{"compound": "TlCuCoCl4", "space_group": "I-4, tetragonal", "method": "r²SCAN+U+rVV10", "mean Co spin magnetic moment including the spin polarization it induces [μB]": 3}
{"compound": "HfTaFe", "space_group": "I4mm", "method": "r2SCAN", "mean Fe spin magnetic moment including the spin polarization it induces [μB]": 0.86}
{"compound": "ZrTi2Se4", "space_group": "C2/m, monoclinic", "method": "r2SCAN", "mean Ti spin magnetic moment including the spin polarization it induces [μB]": 0.90}
{"compound": "Mg30CoMnO32", "space_group": "P4/mmm, tetragonal", "method": "r2SCAN", "mean Co spin magnetic moment including the spin polarization it induces [μB]": 2.94, "mean Mn spin magnetic moment including the spin polarization it induces [μB]": 4.93}
{"compound": "CsCr2TiO8", "space_group": "C2/m, monoclinic", "method": "r2SCAN", "mean Cr spin magnetic moment including the spin polarization it induces [μB]": 0.50}
{"compound": "Mn(BF4)2", "space_group": "Pnma", "method": "r²SCAN+U", "mean Mn spin magnetic moment including the spin polarization it induces [μB]": 5}
{"compound": "Pr2Fe2O3Se2", "space_group": "I4/mmm, tetragonal", "method": "r2SCAN", "mean Fe spin magnetic moment including the spin polarization it induces [μB]": 4}
{"compound": "SrEu2SbI3", "space_group": "P4/mmm, tetragonal", "method": "r²SCAN+U", "mean Eu spin magnetic moment including the spin polarization it induces [μB]": 6.96}